Simulation summary

amorphous InGaZnO4 of low density (5.24 g/cm³), In atom (bonded to 5 O; 3.77 Å from the defect) at interstitial H (charge -1; as H on metal; nearest metals In at 1.8 Å, In at 1.9 Å, Zn at 2.8 Å, Zn at 3.0 Å and Zn at 3.3 Å) / DFT (r2SCAN) (remark: not checked against measurements; a learned potential made the glass; usually not the lowest form at this charge; includes a lasting rearrangement of the glass; without the cell's charged background, about 0.2 eV higher per unit of positive charge; with the core hole its sign may differ) / initial-state In 1s binding energy relative to the average for indium in the defect-free film 0.41 eV / In 1s BE shift (initial state only, same atom, defective minus pristine) 0.03 eV